First-principles data

Q: What does DFT-HSE06 give for the (0001) face of hexagonal Sr₂Zn₂Sb₂O (space group No. 194) (Zn-terminated, with Sb beneath, from the bulk band edges)?
A: The E_vac − E_VBM is 4.79 eV.

Task: estimate the DFT-r2SCAN result for the (101̄0) face of hexagonal lanthanum hydroxide (O-terminated, with 2 H beneath).
Answer: shift of the outer O atoms toward the vacuum, relative to the slab midplane -0.01 Å

Q: What does DFT-r2SCAN give for a chemically disordered alloy of PdGeSi (25% Si) (space group No. 62)?
A: The E_form is -0.44 eV atom⁻¹.

Task: estimate the DFT-r2SCAN result for the (101̄0) face of hexagonal BaGa₄O₇ (space group No. 176) (BaGa₂O₄-terminated, with Ga₄O₆ beneath, from the bulk band edges).
Answer: electron affinity (EA) 2.79 eV

Task: estimate the DFT-r2SCAN result for the (010) face of monoclinic NaNd₂OsO₆ (space group No. 14) (O-terminated, with O beneath).
Answer: γ_surf 1.41 J/m^2

Task: estimate the r2SCAN with HSE06 band edges result for bromine substituting for oxygen (Br_O) in β-gallium oxide (4i site at (0.16, 0, 0.61), under the growth conditions most favorable for the defect) (remark: further charges may be stable).
Answer: defect formation energy of the 0 charge state for EF at the valence band edge 3.21 eV

Task: estimate the DFT-r2SCAN result for the (010) face of monoclinic silver zinc phosphate (space group No. 14) (ZnO₂-terminated, with O beneath, from the bulk band edges).
Answer: E_vac − E_VBM 6.52 eV

Task: estimate the DFT-r2SCAN result for the (001) face of monoclinic lutetium nickelate (space group No. 14) (terminated by a half-occupied layer of O, with Ni beneath and, on the other side, terminated by a half-occupied layer of O, with LuO beneath).
Answer: avg. surface energy γs 1.95 J/m^2 and average isotropic surface stress (positive = tensile) 0.8 N/m

In experiments on W2C (phase not stated), the work function is 3.8 eV.
Task: estimate the DFT-r2SCAN result for the (100) face of orthorhombic ditungsten carbide (space group No. 58) (terminated by a half-occupied layer of C, with W beneath).
Answer: vacuum work function 5.15 eV

Q: What does r2SCAN with HSE06 band edges give for a zinc-site vacancy (V_Zn) in orthorhombic ordered Cd₀.₅Zn₀.₅O (space group No. 33) (remark: further charges may be stable)?
A: The (0/2+) transition level above the valence band is 0.57 eV, the (0/2+) transition level below the conduction band is 1.03 eV, the (2-/-) double acceptor level above the valence band is 1.18 eV and the (2-/-) double acceptor level below the conduction band is 0.42 eV.

Task: estimate the DFT-r2SCAN result for the (100) surface of CaCr2Al20 (space group Fd-3m) (ending in 4 Al over Al).
Answer: vacuum work function 4.33 eV

Task: estimate the DFT-r2SCAN result for the (111) face of MgCu2-type YFe₂ (terminated by a half-occupied layer of Fe, with Y beneath).
Answer: shift of the outer Fe atoms toward the vacuum, relative to the slab midplane -0.31 Å

Task: estimate the r2SCAN+U result for tetragonal BaLa₄Cu₄FeO₁₃ (space group No. 83).
Answer: net magnetization 0.00 μB/atom

Task: estimate the DFT-HSE06 result for Ge on Zr's site next to Y on Zr's site in monoclinic ZrO2 (space group P21/c) (remark: the host may rearrange around Ge_Zr–Y_Zr(+1); the host may rearrange around Y_Zr(+1)).
Answer: pairing energy (positive if bound) for Fermi level at the host's own trapped hole's level 0.33 eV

Q: What does r2SCAN+rVV10 with HSE06 band edges give for F on O's site in SrBi2O4 (space group C2/m) (site 4i at 0.33 0 0.58)?
A: The zero-phonon transition energy for hole capture by the q = -1 defect is 3.04 eV, the reorganisation energy λ for hole capture by a centre of charge -1 is 0.64 eV, the average vibrational quantum for hole capture by a center of charge -1 is 38 meV, the lower-bound estimate of the Huang–Rhys parameter S for hole trapping in charge state -1 is 16.8, the classical NMP hole-capture barrier (initial charge state -1) is 2.27 eV and the PL peak position for radiative hole capture by the -1 charge state is 2.40 eV.

Task: estimate the DFT-r2SCAN result for the (011) face of wolframite-type gallium tantalate (O-terminated, with Ga beneath, from the bulk band edges).
Answer: electron affinity (EA) 3.19 eV

Task: estimate the r2SCAN+rVV10 result for the (001) face of vulcanite copper monotelluride (Te-terminated, with Cu beneath).
Answer: cleavage energy per unit area 22.6 meV Å⁻² and directionally averaged tensile surface stress 0.1 N/m

Q: What does r2SCAN with HSE06 band edges give for a magnesium-site vacancy (V_Mg) in corundum-type Mg₄Nb₂O₉ (4d site at (1/3, 2/3, 0.02))?
A: The (+/2+) double donor level above the valence band is 0.70 eV, the (+/2+) double donor level below the conduction band is 4.57 eV, the (2-/-) double acceptor level above the valence band is 1.47 eV and the (2-/-) double acceptor level below the conduction band is 3.80 eV.

Q: What does r2SCAN with HSE06 band edges give for Ca vacancy in CaGe2O5 (space group Pbam) (remark: further charges may be stable)?
A: The (2+/3+) triple donor level above the valence band is 1.21 eV, the (2+/3+) triple donor level below the conduction band is 3.67 eV, the (2-/-) double acceptor level above the valence band is 2.07 eV and the (2-/-) double acceptor level below the conduction band is 2.80 eV.

Task: estimate the r2SCAN+rVV10 result for a chemically disordered alloy of Cd₀.₅Mn₀.₅Se (space group No. 186).
Answer: average nearest-neighbor distance d(Cd–Se) 2.64 Å and average nearest-neighbor distance d(Mn–Se) 2.53 Å

Task: estimate the DFT-r2SCAN result for the (101) face of tetragonal SrRuO₄ (space group No. 88) (O-terminated, with O, Ru and O beneath).
Answer: E − E_VBM of occupied surface states 0.52 eV and directionally averaged tensile surface stress 0.9 N/m

Task: estimate the DFT-r2SCAN result for the (100) face of orthorhombic KCuUS₃ (space group No. 63) (KCuUS₃-terminated, with KCuUS₃ beneath).
Answer: shift of the outer K atoms toward the vacuum, relative to the slab midplane -0.02 Å, shift of the outer Cu atoms toward the vacuum, relative to the slab midplane -0.50 Å and shift of the outer U atoms toward the vacuum, relative to the slab midplane -0.19 Å

Q: What does DFT-HSE06 give for the (001) face of monoclinic Ca₂CrSbO₆ (space group No. 14) (Ca₂O₂-terminated, with 2 O beneath, from the bulk band edges)?
A: The electron affinity (EA) is 1.07 eV.

Task: estimate the DFT-r2SCAN result for the (001) face of monoclinic Ag₂CdSiSe₂S₂ (space group No. 5) (terminated by a half-occupied layer of Cd, with Se beneath, from the bulk band edges).
Answer: E_vac − E_VBM 5.54 eV